{"formula": "Mo3SnS7Te", "sg": "P3m1", "case": "Cr substituting for Mo (site 1 of 3), 1 in 9", "xc": "rVV10", "energy of substitution [eV]": 1.01}
{"formula": "monoclinic AlGa₂P₃", "sg": "Pm, monoclinic", "case": "Cd atom occupying an Al lattice site (site 1 of 2), 1 out of 4", "xc": "HSE06", "energy of substitution [eV]": 2.44}
{"formula": "TiPd2", "sg": "I4/mmm", "case": "V substituting for Pd, 1 in 18", "xc": "r2SCAN+D3(BJ)", "remark": "doubtful: it includes the strain energy of another functional's geometry", "energy of substitution [eV]": 1.03}
{"formula": "TiCu2Al", "sg": "Fm-3m", "case": "Ag substituting for Al, 1 in 8", "xc": "r²SCAN", "energy of substitution [eV]": 1.11}
{"formula": "Ge4Sb2Te7", "sg": "R-3m", "case": "Bi substituting for Te (site 4 of 4), 1 in 28", "xc": "vdW-DF3-opt1", "remark": "doubtful: it includes the strain energy of another functional's geometry", "energy of substitution [eV]": 0.94}
{"formula": "half-Heusler NiTiSb", "case": "Co atom occupying a Ni lattice site, 1 out of 8", "xc": "PBEsol", "energy of substitution [eV]": -0.48}
{"formula": "LiVSe2", "sg": "R3m", "case": "Fe substituting for V, 1 in 7", "xc": "r2SCAN+rVV10", "remark": "doubtful: it includes the strain energy of another functional's geometry", "energy of substitution [eV]": 1.47}
{"formula": "tetragonal NaRb₅O₂Te", "sg": "P4/mmm, tetragonal", "case": "Cl atom occupying a Te lattice site, 1 out of 4", "xc": "PBEsol", "energy of substitution [eV]": -0.84}
{"formula": "CdSiP₂ chalcopyrite", "case": "Au atom occupying a Cd lattice site, 1 out of 10", "xc": "r²SCAN", "energy of substitution [eV]": 1.07}
{"formula": "CdHgSeTe", "sg": "P3m1", "case": "Sb substituting for Se (site 1 of 3), 1 in 9", "xc": "optB86b-vdW", "remark": "doubtful: it includes the strain energy of another functional's geometry", "energy of substitution [eV]": 1.21}
{"formula": "tetragonal MnRb₂Br₄", "sg": "I4/mmm, tetragonal", "case": "Cs atom occupying a Rb lattice site, 1 out of 8", "xc": "vdW-DF-C09", "remark": "doubtful: it includes the strain energy of another functional's geometry", "energy of substitution [eV]": -0.24}
{"formula": "cubic CsB₃H₃", "sg": "Fm3̄m, cubic", "case": "C atom occupying a B lattice site, 1 out of 24", "xc": "TM", "remark": "doubtful: it includes the strain energy of another functional's geometry", "energy of substitution [eV]": 2.52}
{"formula": "orthorhombic Au₄MgSr₂Ge₃", "sg": "C222, orthorhombic", "case": "In atom occupying a Ge lattice site (4-fold site), 1 out of 9", "xc": "PBEsol", "energy of substitution [eV]": -0.03}
{"formula": "orthorhombic ZnCu₄La₂Si₃", "sg": "C222, orthorhombic", "case": "Al atom occupying a Si lattice site (4-fold site), 1 out of 9", "xc": "HSE06", "energy of substitution [eV]": 0.16}
{"formula": "cubic Sn₇Ru₃", "sg": "Im3̄m, cubic", "case": "Si atom occupying a Sn lattice site (7-fold site), 1 out of 28", "xc": "PBEsol", "energy of substitution [eV]": 0.06}
{"formula": "tetragonal Ni₃PtFe₄", "sg": "P4/mmm, tetragonal", "case": "Zn atom occupying a Ni lattice site (site 1 of 3), 1 out of 12", "xc": "PBEsol", "energy of substitution [eV]": 0.14}
{"formula": "rhombohedral NbHf₂Al₄C₆", "sg": "R3̄m, rhombohedral", "case": "Zr atom occupying a Hf lattice site, 1 out of 8", "xc": "PBEsol", "energy of substitution [eV]": 0.09}
{"formula": "fergusonite NbLuO₄", "case": "Sb atom occupying a Nb lattice site, 1 out of 4", "xc": "HSE06", "remark": "doubtful: it includes the strain energy of another functional's geometry", "energy of substitution [eV]": 5.35}
{"formula": "β-InSe", "case": "Hg atom occupying an In lattice site, 1 out of 16", "xc": "HSE06+D3(BJ)", "remark": "doubtful: it includes the strain energy of another functional's geometry", "energy of substitution [eV]": 1.52}
{"formula": "orthorhombic ZnCd₆S₇", "sg": "F222, orthorhombic", "case": "Hg atom occupying a Cd lattice site (site 1 of 3), 1 out of 12", "xc": "SevenNet-0+D3(BJ) (machine-learned potential)", "energy of substitution [eV]": 0.99}
{"formula": "Cd2SnO4", "sg": "Pbam", "case": "Cl substituting for O (5-fold site), 1 in 16", "xc": "PBEsol", "energy of substitution [eV]": 2.16}
{"formula": "tetragonal AgPd₅Si", "sg": "P4/mmm, tetragonal", "case": "Mg atom occupying an Ag lattice site, 1 out of 4", "xc": "r2SCAN+SOC", "remark": "doubtful: it includes the strain energy of another functional's geometry", "energy of substitution [eV]": -1.67}
{"formula": "hexagonal WC", "sg": "P-6m2", "case": "La substituting for W, 1 in 18", "xc": "PBEsol", "energy of substitution [eV]": 6.71}
{"formula": "hexagonal Ir₂Ti₃Ge₃", "sg": "P6̄2m, hexagonal", "case": "Al atom occupying a Ge lattice site, 1 out of 9", "xc": "BLYP", "remark": "doubtful: it includes the strain energy of another functional's geometry", "energy of substitution [eV]": -0.58}